Relaxed structures from a DFT study of an O vacancy near the interface of amorphous Al2O3 on ZnO(11-20)

They can include metastable forms and reference structures, such as a clean host or a free molecule. Learned potentials proposed many of the starting structures, and made any amorphous part.

A periodic cell (Al50O138Zn64), relaxed in r2SCAN:
252
Lattice="11.2082 0 0 0 10.4233 0 0 0 24.4161" pbc="T T T"
Zn 7.59 2.534 0.432
O 3.974 7.188 0.548
Zn 9.649 0.095 0.595
O 7.666 10.143 0.55
O 9.601 2.072 0.747
Zn 3.95 5.2 0.682
O 2.031 4.691 0.845
O 9.528 7.312 0.793
Zn 2.032 7.955 0.799
O 2.043 9.844 0.793
O 3.889 2.07 0.874
Zn 2.013 2.66 0.913
Zn 9.32 5.31 0.853
Zn 7.734 8.093 0.855
Zn 3.789 0.07 0.952
O 6.794 2.14 2.214
Zn 1.074 0.036 2.338
Zn 6.787 0.162 2.3
O 4.868 4.658 2.31
O 6.762 7.24 2.305
Zn 4.875 7.852 2.28
O 4.958 9.825 2.331
O 10.408 9.858 2.296
O 1.063 2.027 2.445
O 10.363 4.665 2.403
O 1.14 7.224 2.405
Zn 10.508 7.897 2.433
Zn 4.932 2.686 2.451
Zn 10.418 2.686 2.455
Zn 1.029 5.274 2.518
Zn 6.658 5.327 2.459
Zn 7.665 2.629 3.927
O 7.656 4.606 3.917
O 3.945 7.212 3.878
O 2.065 9.825 3.946
O 7.66 9.834 3.872
Zn 9.535 0.014 3.961
O 3.936 1.974 3.953
O 9.505 1.983 4.003
Zn 2.07 2.595 4.04
O 2.057 4.574 4.005
Zn 3.896 5.243 3.97
O 9.518 7.23 3.98
Zn 2.08 7.859 4.016
Zn 7.663 7.869 3.985
Zn 3.939 10.416 3.955
Zn 9.508 5.265 4.07
O 6.719 1.96 5.513
O 4.852 4.57 5.548
O 6.719 7.164 5.546
Zn 4.854 7.791 5.55
O 4.874 9.761 5.538
Zn 6.729 10.408 5.522
O 1.115 1.951 5.615
Zn 4.861 2.593 5.582
Zn 10.467 2.587 5.607
O 10.472 4.561 5.614
Zn 1.126 5.194 5.639
Zn 6.717 5.193 5.573
O 1.133 7.166 5.595
Zn 10.478 7.803 5.605
O 10.472 9.773 5.552
Zn 1.126 10.402 5.574
Zn 7.665 2.547 7.133
O 7.671 4.521 7.142
O 7.671 9.734 7.11
Zn 3.922 10.375 7.139
O 3.922 1.927 7.169
O 9.521 1.913 7.191
Zn 2.063 2.562 7.214
O 2.064 4.535 7.234
Zn 3.922 5.17 7.179
Zn 9.534 5.153 7.24
O 3.926 7.141 7.163
O 9.521 7.126 7.186
Zn 2.062 7.771 7.22
Zn 7.659 7.764 7.171
O 2.063 9.742 7.173
Zn 9.531 10.364 7.174
Zn 4.887 2.555 8.748
Zn 6.721 5.142 8.732
O 4.867 9.724 8.741
Zn 6.729 10.344 8.713
O 1.129 1.915 8.834
O 6.734 1.895 8.756
Zn 10.468 2.521 8.778
O 4.854 4.528 8.804
Zn 1.12 5.136 8.843
O 6.718 7.112 8.797
Zn 10.483 7.739 8.771
Zn 4.856 7.755 8.776
O 10.473 9.709 8.784
Zn 1.114 10.362 8.766
O 10.471 4.492 8.852
O 1.137 7.111 8.851
Zn 7.691 2.517 10.321
O 7.678 4.488 10.314
O 7.68 9.664 10.294
Zn 3.895 10.378 10.292
O 9.533 1.816 10.392
O 3.967 1.935 10.376
Zn 2.113 2.569 10.376
Zn 3.916 5.141 10.395
O 3.947 7.116 10.425
O 9.556 7.071 10.381
Zn 2.084 7.735 10.427
Zn 7.689 7.701 10.366
O 2.055 9.698 10.358
Zn 9.546 10.251 10.412
O 2.041 4.544 10.491
Zn 9.547 5.084 10.476
Zn 10.573 2.383 11.894
O 4.877 9.76 11.895
Zn 6.773 10.235 11.934
O 1.238 1.815 12.045
O 6.769 1.829 12.013
Zn 4.877 2.498 12.012
Zn 6.824 5.099 11.962
Zn 10.47 7.593 12.021
Zn 4.849 7.763 12.037
Zn 1.206 10.244 12.038
O 10.515 4.329 12.105
O 4.921 4.516 12.064
O 10.534 9.615 12.061
Zn 1.138 5.102 12.188
O 1.202 7.141 12.245
O 6.699 7.091 12.156
O 7.966 4.109 13.149
O 9.165 6.467 13.101
O 8.036 9.342 13.125
O 2.599 9.436 13.221
O 3.67 1.641 13.348
O 9.287 1.497 13.414
Al 7.735 2.417 13.397
O 2.472 4.205 13.358
O 3.746 6.793 13.444
Al 7.854 7.6 13.427
Al 2.103 2.458 13.513
Al 4.018 5.025 13.529
Al 4.097 10.347 13.457
Al 9.619 4.814 13.645
Al 2.264 7.762 13.574
Al 9.664 9.982 13.651
O 0.641 2.879 14.416
O 0.108 5.523 14.446
O 11.089 0.28 14.541
O 9.944 8.372 14.53
O 5.426 9.935 14.453
O 6.799 1.939 14.816
Al 10.425 1.968 14.806
O 4.82 4.243 14.882
O 9.491 3.647 15.064
Al 11.054 7.103 15.123
O 1.323 8.102 15.083
O 7.47 7.433 15.182
Al 6.715 0.195 15.325
Al 1.173 4.347 15.477
Al 0.985 9.851 15.64
O 8.479 10.134 15.622
O 2.374 0.395 15.814
Al 6.115 3.21 15.901
O 2.604 5.61 15.852
Al 8.823 8.277 15.962
O 2.345 3.096 16.165
O 6.865 4.843 16.188
Al 3.719 4.144 16.315
Al 6.422 6.546 16.312
O 5.053 7.681 16.344
O 10.11 1.794 16.574
O 10.037 6.975 16.566
Al 9.77 3.523 16.811
Al 3.575 6.74 16.843
O 4.652 2.641 16.88
O 6.233 0.031 17.004
Al 3.068 1.54 16.969
O 0.108 4.424 16.956
O 10.972 9.593 17.03
Al 9.49 0.216 17.079
O 7.299 2.766 17.311
O 4.469 5.34 17.508
Al 4.893 9.143 17.57
O 8.717 8.697 17.755
Al 7.337 4.613 17.922
O 0.894 7.079 17.921
O 3.871 0.095 17.95
O 7.106 6.496 17.964
Al 10.54 8.1 17.973
Al 6.923 1.236 18.102
O 3.447 7.927 18.113
O 9.143 4.477 18.238
Al 11.004 5.67 18.241
O 8.575 0.691 18.502
O 2.098 1.627 18.579
Al 7.49 7.948 18.866
O 2.642 4.205 18.983
Al 4.375 4.547 19.088
Al 2.01 7.762 19.092
O 6.001 8.959 19.052
O 6.12 4.136 19.183
Al 2.712 0.108 19.285
Al 1.238 3.014 19.284
O 10.062 6.966 19.276
O 10.746 2.373 19.456
O 1.484 9.336 19.52
O 0.257 4.677 19.646
O 6.163 1.355 19.762
Al 9.46 1.277 19.933
Al 9.826 3.906 19.961
O 8.416 2.734 20.148
Al 6.729 2.966 20.358
O 2.139 6.663 20.416
Al 5.663 10.141 20.366
O 7.819 7.547 20.512
Al 2.27 4.846 20.738
O 3.914 10.229 20.666
O 4.144 4.775 20.834
O 9.925 10.362 20.844
O 1.724 3.072 21.034
Al 9.476 6.911 20.974
O 9.237 5.113 21.201
O 11.139 7.864 21.722
O 6.686 3.968 21.809
O 6.592 9.652 21.795
Al 11.102 9.732 21.887
O 1.47 0.175 22
Al 1.636 7.169 22.072
Al 5.262 5.008 22.155
Al 7.121 7.843 22.155
Al 1.798 1.915 22.296
O 5.549 6.745 22.275
Al 3.22 10.083 22.345
O 1.879 5.388 22.429
O 9.354 2.718 22.501
Al 8.371 4.167 22.507
O 2.986 8.248 22.565
O 3.474 1.546 22.682
O 8.82 7.32 22.673
Al 4.637 7.905 23.454
O 4.628 4.156 23.567
Al 10.29 7.787 23.619
O 10.465 9.546 23.558
O 4.571 9.788 23.598
Al 6.406 10.185 23.579
O 6.216 1.576 23.658
O 0.915 2.368 23.716
Al 4.644 2.382 23.703
Al 10.443 2.855 23.808
O 6.463 8.283 23.83
Al 1.035 5.27 23.933
O 0.769 7.054 23.92
O 10.662 4.604 23.985
O 7.91 4.433 24.235

A periodic cell (Al50O138Zn64), relaxed in r2SCAN:
252
Lattice="11.2082 0 0 0 10.4233 0 0 0 24.4161" pbc="T T T"
Zn 7.597 2.617 0.225
O 7.666 4.686 0.278
O 3.896 7.16 0.508
O 9.629 1.717 0.568
Zn 3.77 5.165 0.631
O 7.537 10.096 0.594
Zn 1.824 2.608 0.747
O 1.807 4.619 0.672
O 1.96 9.835 0.747
O 3.759 2.089 0.835
Zn 1.972 7.935 0.767
Zn 9.506 10.205 0.773
Zn 7.59 8.038 0.907
Zn 3.702 0.086 0.966
O 9.397 7.273 0.976
Zn 9.309 5.255 1.11
Zn 6.688 5.172 2.038
O 6.761 2.151 2.091
O 4.788 4.646 2.205
Zn 6.701 0.189 2.324
Zn 10.359 2.485 2.27
O 6.657 7.143 2.321
Zn 4.815 7.799 2.268
O 4.885 9.792 2.305
O 1.043 1.957 2.355
Zn 4.887 2.683 2.383
O 10.425 4.475 2.417
O 1.127 7.151 2.381
O 10.41 9.758 2.418
Zn 1.056 10.394 2.358
Zn 1.048 5.196 2.472
Zn 10.502 7.816 2.539
O 7.593 4.597 3.747
Zn 7.625 2.625 3.825
O 7.61 9.759 3.838
O 3.932 1.938 3.907
O 9.469 1.937 3.915
Zn 3.931 5.201 3.917
O 3.916 7.174 3.887
Zn 7.613 7.767 3.942
O 2.055 9.768 3.946
Zn 2.054 2.545 3.959
O 2.075 4.524 3.959
O 9.477 7.115 4.03
Zn 2.058 7.798 4.009
Zn 3.923 10.378 3.962
Zn 9.465 10.39 4.023
Zn 9.463 5.141 4.052
O 6.731 1.93 5.45
Zn 10.455 2.527 5.528
Zn 4.862 2.553 5.542
O 4.855 4.53 5.513
Zn 6.724 5.152 5.453
Zn 4.848 7.755 5.543
O 4.868 9.73 5.541
Zn 6.727 10.37 5.507
O 1.117 1.912 5.561
O 10.472 4.501 5.588
Zn 1.132 5.135 5.6
O 1.12 7.113 5.593
O 6.707 7.124 5.552
Zn 10.46 7.745 5.619
O 10.462 9.72 5.568
Zn 1.116 10.358 5.574
O 3.938 1.903 7.15
Zn 7.672 2.523 7.081
O 7.668 4.501 7.069
O 7.676 9.707 7.1
O 9.536 1.889 7.156
Zn 2.068 2.528 7.169
O 2.075 4.504 7.209
Zn 3.941 5.136 7.153
Zn 9.54 5.109 7.218
O 3.934 7.112 7.17
O 9.524 7.085 7.212
Zn 2.067 7.734 7.207
Zn 7.663 7.73 7.156
O 2.074 9.709 7.168
Zn 3.934 10.347 7.155
Zn 9.537 10.336 7.191
O 6.766 1.889 8.736
Zn 4.907 2.537 8.729
Zn 10.492 2.5 8.744
Zn 6.749 5.12 8.686
Zn 6.752 10.333 8.71
O 1.16 1.902 8.823
O 4.875 4.513 8.792
O 10.496 4.472 8.834
Zn 1.153 5.109 8.834
O 6.74 7.093 8.803
Zn 4.879 7.737 8.77
Zn 10.508 7.716 8.772
O 4.888 9.711 8.765
O 10.505 9.691 8.788
Zn 1.151 10.345 8.773
O 1.164 7.089 8.86
Zn 7.722 2.514 10.308
O 7.701 4.487 10.294
O 7.713 9.665 10.297
Zn 3.957 10.363 10.347
O 9.573 1.824 10.391
O 4.013 1.925 10.381
Zn 2.154 2.556 10.366
Zn 3.96 5.142 10.393
O 3.993 7.12 10.446
O 9.584 7.061 10.394
Zn 2.126 7.734 10.418
Zn 7.718 7.697 10.361
O 2.104 9.701 10.37
Zn 9.582 10.258 10.407
O 2.083 4.536 10.498
Zn 9.579 5.071 10.459
Zn 10.626 2.397 11.887
Zn 6.857 5.106 11.947
Zn 6.836 10.259 11.944
O 6.813 1.852 12.037
Zn 4.916 2.508 12.013
Zn 10.521 7.61 12.001
O 4.945 9.777 11.983
Zn 1.265 10.271 12.046
O 1.297 1.843 12.068
O 10.562 4.345 12.101
O 4.949 4.528 12.086
Zn 4.903 7.775 12.051
O 10.583 9.635 12.057
Zn 1.195 5.114 12.191
O 6.755 7.097 12.182
O 1.252 7.158 12.249
O 8.016 4.141 13.145
O 9.242 6.502 13.148
O 8.078 9.364 13.149
O 2.656 9.468 13.241
O 9.325 1.518 13.427
O 3.725 1.677 13.374
Al 7.779 2.451 13.416
O 2.507 4.251 13.447
O 3.798 6.82 13.469
Al 7.907 7.618 13.452
Al 4.15 10.384 13.541
Al 2.154 2.479 13.558
Al 9.672 4.829 13.641
Al 4.082 5.054 13.568
Al 2.316 7.791 13.572
Al 9.713 10.02 13.634
O 0.673 2.891 14.435
O 0.173 5.543 14.438
O 11.139 0.311 14.541
O 9.981 8.432 14.536
O 5.446 10.044 14.615
Al 10.458 1.979 14.83
O 6.879 2.013 14.878
O 4.925 4.328 14.933
O 9.531 3.664 15.067
Al 11.08 7.135 15.069
O 1.353 8.13 15.066
O 7.53 7.453 15.219
Al 6.777 0.291 15.441
Al 1.269 4.378 15.429
Al 1.045 9.882 15.622
O 8.529 10.189 15.686
O 2.45 0.418 15.781
O 2.696 5.665 15.923
Al 6.213 3.268 15.975
Al 8.873 8.343 15.961
O 2.469 3.124 16.078
O 6.981 4.881 16.284
Al 3.802 4.213 16.36
Al 6.505 6.579 16.392
O 5.165 7.752 16.424
O 10.101 7.012 16.544
O 10.131 1.814 16.619
Al 9.825 3.556 16.805
Al 3.158 1.581 16.916
O 4.741 2.721 16.941
O 0.194 4.429 16.924
Al 3.676 6.8 16.901
O 11.048 9.642 17.035
O 6.387 0.142 17.154
Al 9.545 0.233 17.181
O 7.434 2.8 17.409
O 4.614 5.412 17.544
Al 4.998 9.21 17.624
O 8.806 8.774 17.767
O 3.962 0.162 17.932
O 0.994 7.133 17.886
Al 10.637 8.122 17.917
Al 7.44 4.661 18.012
O 7.209 6.563 18.052
Al 11.113 5.712 18.172
O 3.532 8.001 18.162
Al 7.078 1.321 18.293
O 9.257 4.521 18.25
O 2.137 1.651 18.476
O 8.754 0.675 18.757
O 2.752 4.23 18.888
Al 7.575 8.055 18.903
Al 4.485 4.556 19.101
Al 2.064 7.842 19.091
O 6.072 9.043 19.133
Al 2.773 0.167 19.235
Al 1.341 3.046 19.192
O 10.144 6.99 19.207
O 6.242 4.18 19.286
O 10.853 2.41 19.517
O 1.518 9.424 19.482
O 0.404 4.714 19.572
O 6.312 1.474 19.948
Al 9.949 4.007 19.929
Al 9.575 1.421 20.154
O 8.565 2.852 20.286
O 2.147 6.728 20.398
Al 5.699 10.248 20.441
Al 6.9 3.157 20.605
Al 2.266 4.889 20.645
O 8.01 7.792 20.566
O 3.925 10.316 20.674
O 4.148 4.819 20.821
O 1.845 3.056 20.919
Al 9.58 6.956 20.905
O 9.434 5.192 21.147
O 11.036 7.959 21.621
O 10.056 0.781 21.776
O 6.824 4.36 21.907
O 6.606 9.682 21.851
Al 1.577 7.188 22.05
O 1.408 0.142 22.107
Al 1.729 1.942 22.209
Al 5.244 5.105 22.156
O 5.46 6.856 22.183
Al 7.068 7.843 22.165
Al 11.04 9.723 22.208
O 1.691 5.363 22.298
Al 3.177 10.101 22.349
O 2.935 8.271 22.53
O 3.363 1.561 22.705
O 8.616 6.953 22.744
Al 8.577 4.832 22.809
O 8.842 3.083 22.926
Al 10.123 2.048 23.317
O 0.626 2.541 23.444
Al 4.565 7.925 23.438
O 4.561 4.181 23.512
O 6.128 1.592 23.6
O 4.511 9.8 23.6
Al 6.333 10.188 23.617
Al 4.561 2.407 23.688
O 10.242 5.298 23.728
O 10.239 9.217 23.679
Al 0.793 5.219 23.769
O 0.785 7.074 23.84
Al 10.143 7.39 23.762
O 6.393 8.26 23.834

A periodic cell (Al50O138Zn64, charge +2), relaxed in HSE06:
252
Lattice="11.2082 0 0 0 10.4233 0 0 0 24.4161" pbc="T T T"
O 7.786 4.626 0.089
Zn 7.662 2.442 0.3
O 3.968 7.175 0.547
O 7.672 10.14 0.529
Zn 9.673 0.058 0.629
Zn 3.913 5.181 0.651
O 1.992 4.657 0.803
O 9.551 7.337 0.813
Zn 2.021 7.944 0.755
Zn 7.738 8.075 0.808
O 2.058 9.828 0.842
Zn 3.808 0.054 0.927
O 9.674 2.022 0.869
O 3.865 2.059 0.864
Zn 1.977 2.615 0.855
Zn 9.418 5.355 0.919
Zn 6.783 5.207 2.07
O 6.822 2.142 2.161
O 4.912 4.66 2.246
Zn 4.926 7.819 2.249
Zn 6.798 0.165 2.271
O 6.798 7.177 2.253
O 4.975 9.809 2.322
O 10.44 9.854 2.344
Zn 1.104 0.032 2.373
Zn 4.957 2.687 2.393
O 10.44 4.659 2.435
O 1.174 7.225 2.411
Zn 10.547 7.901 2.443
O 1.123 2.025 2.463
Zn 10.483 2.675 2.518
Zn 1.1 5.276 2.505
O 7.658 4.639 3.77
O 3.998 1.985 3.939
Zn 7.687 2.659 3.866
Zn 3.987 5.248 3.918
O 3.993 7.221 3.874
Zn 7.672 7.833 3.919
O 7.669 9.819 3.853
Zn 3.978 10.419 3.943
Zn 9.536 0.022 3.979
O 9.52 1.996 4.046
Zn 2.134 2.611 4.038
O 2.128 4.594 4.002
O 9.545 7.231 3.988
Zn 2.126 7.862 4.006
O 2.105 9.832 3.983
Zn 9.512 5.263 4.058
Zn 6.764 0 5.506
O 6.769 1.985 5.486
O 4.895 4.585 5.53
Zn 6.76 5.205 5.465
O 6.76 7.179 5.527
Zn 4.896 7.809 5.543
O 4.905 9.783 5.543
Zn 1.15 0.001 5.59
O 1.158 1.98 5.616
Zn 4.907 2.606 5.572
Zn 10.504 2.606 5.63
O 10.499 4.586 5.606
Zn 1.163 5.21 5.621
O 1.168 7.186 5.594
Zn 10.507 7.82 5.604
O 10.494 9.794 5.569
Zn 7.697 2.574 7.124
O 7.689 4.556 7.085
O 7.692 9.761 7.107
Zn 3.951 10.395 7.147
O 9.555 1.942 7.212
O 3.964 1.955 7.164
Zn 2.1 2.584 7.228
O 2.095 4.561 7.225
Zn 3.96 5.189 7.165
Zn 9.557 5.177 7.238
O 3.963 7.165 7.157
O 9.556 7.152 7.191
Zn 2.095 7.791 7.225
Zn 7.69 7.783 7.158
O 2.089 9.767 7.187
Zn 9.554 10.387 7.196
Zn 6.756 5.159 8.711
O 4.891 9.747 8.748
Zn 6.756 10.367 8.726
O 1.165 1.94 8.842
O 6.772 1.927 8.75
Zn 10.499 2.544 8.813
Zn 4.916 2.573 8.766
O 10.492 4.52 8.847
O 4.883 4.551 8.793
Zn 1.15 5.153 8.848
O 6.755 7.134 8.786
Zn 4.889 7.772 8.787
Zn 10.509 7.759 8.793
O 10.495 9.733 8.8
Zn 1.139 10.381 8.792
O 1.168 7.133 8.85
O 7.693 4.507 10.302
O 7.696 9.688 10.303
Zn 3.925 10.383 10.324
O 9.564 1.841 10.413
O 3.996 1.948 10.382
Zn 7.713 2.53 10.352
Zn 2.135 2.571 10.423
Zn 3.95 5.149 10.41
O 3.978 7.127 10.424
O 9.579 7.091 10.389
Zn 2.111 7.747 10.449
Zn 7.708 7.721 10.385
O 2.079 9.713 10.371
Zn 9.564 10.27 10.443
O 2.072 4.552 10.482
Zn 9.563 5.101 10.495
O 4.897 9.756 11.916
O 6.786 1.842 12.033
Zn 10.584 2.389 11.956
Zn 6.848 5.101 11.979
Zn 6.789 10.243 11.971
O 1.257 1.821 12.075
Zn 4.883 2.496 12.052
O 10.538 4.345 12.104
O 4.938 4.521 12.079
Zn 10.479 7.603 12.055
Zn 4.862 7.756 12.071
O 10.554 9.626 12.077
Zn 1.233 10.251 12.072
Zn 1.166 5.095 12.204
O 1.219 7.139 12.239
O 6.727 7.099 12.156
O 8.002 4.104 13.136
O 9.18 6.463 13.104
O 8.064 9.333 13.117
O 2.622 9.416 13.225
O 9.293 1.501 13.43
O 3.672 1.629 13.36
Al 7.747 2.426 13.429
O 2.488 4.195 13.36
O 3.746 6.782 13.447
Al 7.879 7.6 13.446
Al 4.026 5.019 13.55
Al 4.107 10.341 13.483
Al 2.113 2.454 13.574
Al 2.265 7.752 13.59
Al 9.644 4.816 13.659
Al 9.671 9.983 13.671
O 0.618 2.896 14.412
O 0.114 5.531 14.464
O 9.939 8.368 14.537
O 5.449 9.95 14.463
O 11.084 0.286 14.564
O 6.803 1.955 14.841
Al 10.419 1.973 14.832
O 4.826 4.242 14.9
O 9.488 3.654 15.082
Al 11.051 7.108 15.148
O 1.314 8.107 15.082
O 7.477 7.426 15.191
Al 6.713 0.214 15.361
Al 1.165 4.352 15.494
O 8.472 10.131 15.633
Al 0.976 9.848 15.659
O 2.37 0.39 15.806
Al 6.109 3.214 15.934
O 2.61 5.609 15.878
Al 8.82 8.283 15.975
O 2.352 3.082 16.112
O 6.868 4.84 16.215
Al 3.713 4.141 16.326
Al 6.44 6.543 16.334
O 5.07 7.673 16.372
O 10.095 1.799 16.59
O 10.023 6.977 16.575
Al 9.762 3.529 16.833
O 4.637 2.644 16.903
Al 3.6 6.724 16.869
O 6.234 0.044 17.035
Al 3.067 1.529 16.962
O 0.106 4.424 16.982
O 10.954 9.586 17.04
Al 9.48 0.217 17.084
O 7.28 2.771 17.347
O 4.481 5.319 17.53
Al 4.898 9.135 17.591
O 8.709 8.694 17.774
O 3.872 0.089 17.948
O 0.878 7.094 17.931
Al 7.32 4.609 17.953
O 7.106 6.489 17.991
Al 10.516 8.088 17.981
Al 6.911 1.247 18.14
O 3.446 7.924 18.119
O 9.126 4.457 18.275
Al 11.027 5.674 18.265
O 8.575 0.702 18.513
O 2.091 1.611 18.558
Al 7.486 7.942 18.885
O 2.632 4.183 18.963
Al 4.374 4.503 19.095
Al 2.007 7.774 19.09
O 6.006 8.965 19.073
O 6.134 4.121 19.243
Al 2.716 0.105 19.278
Al 1.238 2.993 19.267
O 10.052 6.944 19.293
O 10.742 2.393 19.443
O 1.491 9.341 19.537
O 0.267 4.684 19.675
O 6.198 1.374 19.82
Al 9.472 1.281 19.918
Al 9.823 3.924 19.971
O 8.475 2.724 20.29
Al 6.781 2.989 20.445
O 2.119 6.667 20.407
Al 5.665 10.155 20.377
O 7.825 7.535 20.532
Al 2.222 4.84 20.699
O 3.914 10.241 20.67
O 4.103 4.769 20.825
O 9.931 0.013 20.916
O 1.709 3.048 21.014
Al 9.469 6.883 20.993
O 9.269 5.08 21.295
O 11.103 7.854 21.739
O 6.586 9.637 21.799
O 6.684 4.064 21.866
Al 11.092 9.724 21.907
O 1.455 0.154 22.019
Al 5.202 5.026 22.14
Al 1.613 7.154 22.055
Al 7.094 7.838 22.153
Al 1.764 1.898 22.275
O 5.512 6.755 22.276
Al 3.2 10.073 22.332
O 1.825 5.372 22.395
O 2.951 8.236 22.579
O 3.426 1.534 22.699
Al 8.288 4.342 22.686
O 8.787 7.267 22.708
O 8.938 2.741 22.92
Al 4.611 7.901 23.446
O 4.591 4.144 23.546
O 6.166 1.551 23.649
Al 10.282 7.77 23.611
O 10.46 9.522 23.576
O 4.551 9.774 23.582
Al 6.388 10.171 23.563
O 0.829 2.373 23.664
Al 4.61 2.373 23.688
O 6.44 8.28 23.829
Al 10.364 2.834 23.881
Al 0.991 5.232 23.891
O 0.743 7.016 23.922
O 10.594 4.589 23.956
